We ran ωB97M-V//r2SCAN+rVV10 on HfCl4 adsorbed on a full inhibitor layer of bis(dimethylamino)dimethylsilane (bound by SiMe2(NMe2)2 + H* → SiC4H12N* + C2H7N; 2.0 per nm²), less one molecule per cell, on β-Si<sub>3</sub>N<sub>4</sub>(0001) with 6.0 OH/nm² and 6.0 NH/nm² (1.50 nm² cell) (remark: not checked against measurements; includes a rearrangement of the surface; the slab has a lower form) and found that its molecular adsorption energy (negative if bound) is -1.76 eV.
We ran HSE06-D3(BJ)//r2SCAN+rVV10 on MoCl5 adsorbed on a full inhibitor layer of phenylphosphonic acid (bound by PhPO3H2 + OH* → PC6H6O3* + H2O; 3.4 per nm²), less one molecule per cell, on amorphous SiO2 with 4.1 OH per nm² (1.45 nm² cell) (remark: not checked against measurements; one patch of a glass that a learned potential made; the slab has a lower form) and found that its molecular adsorption energy (negative if bound) is -1.92 eV.
We ran optB88-vdW//r2SCAN+rVV10 on tetrakis(tert-butoxo)hafnium adsorbed on amorphous WO3 with 4.1 OH per nm² (a model of tungsten's native oxide) (1.46 nm² cell) (remark: not checked against measurements; one patch of a glass that a learned potential made) and found that its molecular adsorption energy (negative if bound) is -1.77 eV.
We ran r2SCAN+rVV10 on tetrakis(dimethylamido)hafnium adsorbed on a full inhibitor layer of 3-hexyne (bound by hexyne → C6H9* + ½ H2; 3.4 per nm²), less one molecule per cell, on bare Co(0001) slab (1.47 nm² cell) (remark: not checked against measurements) and found that its molecular adsorption energy (negative if bound) is -0.89 eV.
We ran r2SCAN+rVV10 on pentakis(dimethylamido)tantalum adsorbed on a full inhibitor layer of (dimethylamino)trimethylsilane (bound by SiMe3(NMe2) → SiC5H14N* + ½ H2; 2.0 per nm²), less one molecule per cell, on bare W(110) (1.48 nm² cell) (remark: not checked against measurements; its electronic state is in doubt) and found that its molecular adsorption energy (negative if bound) is -1.33 eV.
When MoOCl4 adsorbed on a full inhibitor layer of acetic acid (bound by AcOH → C2H3O* + O* + ½ H2; 3.9 per nm²) on bare Mo(110) slab (1.54 nm² cell) is calculated with rev-vdW-DF2//r2SCAN+rVV10 (remark: not checked against measurements), the molecular adsorption energy (negative if bound) is -1.60 eV.
When H2 adsorbed on amorphous Al2O3 with 7.2 OH per nm², carrying the product of O-H* + Mo(NtBu)2(NMe2)2 → O-Mo(NtBu)2(NMe2)* + HNMe2 (2.22 nm² cell) is calculated with ωB97M-V//r2SCAN+rVV10 (remark: not checked against measurements; one patch of a glass that a learned potential made; the precursor's own reaction is doubtful; the slab has a lower form), the molecular adsorption energy (negative if bound) is -0.09 eV.
When (1-ethyl-1,4-cyclohexadiene)(ethylbenzene)ruthenium adsorbed on a full inhibitor layer of aniline (bound by aniline → C6H6N* + ½ H2; 4.5 per nm²) on bare TiN(100) (1.78 nm² cell) is calculated with rev-vdW-DF2//r2SCAN+rVV10 (remark: not checked against measurements; its electronic state is in doubt), the molecular adsorption energy (negative if bound) is -0.52 eV.
We ran HSE06-D3(BJ)//r2SCAN+rVV10 on (tert-butyl)phosphine adsorbed on Si(110) covered by a monolayer of hydrogen (one atom bound to each uppermost Si) (1.25 nm² cell) (remark: not checked against measurements) and found that its molecular adsorption energy (negative if bound) is -0.39 eV.
When pentakis(dimethylamido)tantalum adsorbed on a full inhibitor layer of (dimethylamino)trimethylsilane (bound by SiMe3(NMe2) → SiC5H14N* + ½ H2; 1.9 per nm²), less one molecule per cell, on bare Ru(0001) slab (1.57 nm² cell) is calculated with optB88-vdW//r2SCAN+rVV10 (remark: not checked against measurements), the molecular adsorption energy (negative if bound) is -1.56 eV.
When tricarbonyl(trimethylenemethane)ruthenium adsorbed on a full inhibitor layer of butylphosphonic acid (bound by BuPO3H2 → PC4H10O3* + H*; 3.8 per nm²) on bare (001) face of TiSi<sub>2</sub> in the C54 structure (Strukturbericht notation) (1.57 nm² cell) is calculated with optB88-vdW//r2SCAN+rVV10 (remark: not checked against measurements; the slab has a lower form), the molecular adsorption energy (negative if bound) is -0.95 eV.
We ran r2SCAN+rVV10 on H2O adsorbed on a full inhibitor layer of (dimethylamino)trimethylsilane (bound by SiMe3(NMe2) + H* → SiC3H9* + C2H7N; 2.8 per nm²) on native copper oxide modeled as Cu<sub>2</sub>O(100) with 5.6 bridging OH nm⁻² (1.43 nm² cell) (remark: this method missed its lab check on layers' densities and losses) and found that its molecular adsorption energy (negative if bound) is -0.31 eV.
We ran r2SCAN+rVV10 on tetrakis(dimethylamido)hafnium adsorbed on a full inhibitor layer of pivalic acid (bound by tBuCOOH → C5H9O2* + ½ H2; 3.4 per nm²) on bare Cu(111) slab (1.48 nm² cell) (remark: not checked against measurements) and found that its molecular adsorption energy (negative if bound) is -0.62 eV.
We ran HSE06-D3(BJ)//r2SCAN+rVV10 on (cyclopentadienyl)trimethoxohafnium adsorbed on a full inhibitor layer of bis(dimethylamino)dimethylsilane (bound by SiMe2(NMe2)2 + H* → SiC4H12N* + C2H7N; 1.7 per nm²) on amorphous HfO<sub>2</sub> with 6.7 OH/nm² (1.19 nm² cell) (remark: not checked against measurements; one patch of a glass that a learned potential made) and found that its molecular adsorption energy (negative if bound) is -0.95 eV.
When H2 adsorbed on a full inhibitor layer of aniline (bound by aniline + OH* → C6H6N* + H2O; 3.9 per nm²) on amorphous Ta2O5 with 4.7 OH per nm² (1.27 nm² cell) is calculated with ωB97M-V//r2SCAN+rVV10 (remark: r2SCAN+rVV10 missed its lab check on layers' densities and losses; one patch of a glass that a learned potential made; the slab has a lower form), the molecular adsorption energy (negative if bound) is -0.13 eV.
When methoxo(methyl)bis(methylcyclopentadienyl)hafnium adsorbed on AlN(0001) with 0.75 ML NH<sub>2</sub> + 0.25 ML NH<sub>3</sub> on the surface Al atoms (1.00 nm² cell) is calculated with HSE06-D3(BJ)//r2SCAN+rVV10 (remark: not checked against measurements; the polar slab has an unscreened field), the molecular adsorption energy (negative if bound) is -0.91 eV.